crystal, symmetry, case, theory, remark, result
TiNiPd2, P4/mmm, -, PET-OMat-S (machine-learned potential), without LO-TO splitting, highest Γ-point phonon frequency 220 cm^-1
zinc-blende magnesium selenide, -, -, PET-MAD-S 1.6 (machine-learned potential), without LO-TO splitting, highest Γ-point phonon frequency 274 cm^-1
cubic IrAuIn2, "Fm-3m, #225", -, PBEsol+SOC, -, formation energy 0.02 eV per atom
orthorhombic TiCrRu5Ir, "Amm2, #38", -, PET-OMat-S (machine-learned potential), -, lowest Γ-point phonon frequency excluding acoustic modes (imaginary reported as negative) 100.0 cm^-1
orthorhombic Mn2CoB2, "Cmmm, #65", -, PBEsol, -, volume per atom 8.6 A^3/atom
tetragonal Ag4O3, "I41/amd, #141", -, PBEsol, -, electronic DOS in a window of about ±0.4 eV centered on the Fermi energy 0.420 states/eV per atom
orthorhombic TeSe2, "Cmmm, #65", -, r2SCAN, doubtful: it includes the strain energy of another functional's geometry, formation energy 0.09 eV per atom
tetragonal FeCd2Ag, "P4/mmm, #123", +3% biaxial strain in the (001) plane, HSE12s, -, total magnetic moment per atom 0.82 μB per atom
cubic InZrCu4, "F-43m, #216", -, HSE06, -, bulk modulus K 124 GPa
tetragonal CaSnTe2, "P4/mmm, #123", -, r2SCAN, without LO-TO splitting, highest Γ-point phonon frequency 169 cm^-1
W4Ru, I4/mmm, -, LDA, -, electronic DOS in a window of about ±0.2 eV centered on the Fermi energy 1.140 states/eV per atom
BaCa4Mg, P4/mmm, -, r2SCAN, -, room-temperature resistivity 37.9 μΩ cm
trigonal Li3YSc2S3Te3, "P31m, #157", -, HSE06, -, calculated bandgap energy 2.04 eV
rhombohedral BaMg2P2O8, "R-3, #148", -, N12, -, harmonic mean of the directional hole effective masses 2.309 m₀
Y2ZrScP2, Immm, -0.8% biaxial strain in the (001) plane, WC, -, electronic DOS in a window of about ±0.2 eV centered on the Fermi energy 1.091 states/eV per atom; E_strain 1.235 meV atom⁻¹; mean in-plane stress σ_∥ (positive = tensile) -1.648 GPa
tetragonal MoPt, "P4/mmm, #123", -, r2SCAN, without LO-TO splitting, highest Γ-point phonon frequency 188 cm^-1